Simulation summary

Task: estimate the optB88-vdW result for a free-standing 2D crystal of In3GaSe4 (No. 6) (layer number N = 1).
Answer: ΔHf -0.46 eV atom⁻¹